Compound  System  Method  Remark  Ns↑ − Ns↓ in the atom's PAW sphere [electrons]  p-projected spin density integrated over the atomic PAW sphere [electrons]  on-site d spin population (PAW sphere) [electrons]
amorphous InGaZnO4 of low density (5.24 g/cm³)  In atom (neighbours O at 2.07, 2.09, 2.20, 2.22 and 2.32 Å; nearest metal Zn at 2.82 Å; 5.71 Å from the defect) at an O vacancy holding one H (charge 0; as H on metal; the missing O was bonded to 1 In, 1 Ga and 1 Zn; nearest metals Zn at 2.1 Å, Ga at 2.2 Å, In at 2.3 Å, Zn at 2.8 Å and In at 3.0 Å)  DFT-r2SCAN  a learned potential made the glass; this form is never the stable one in HSE06  0.002  0.000  0.000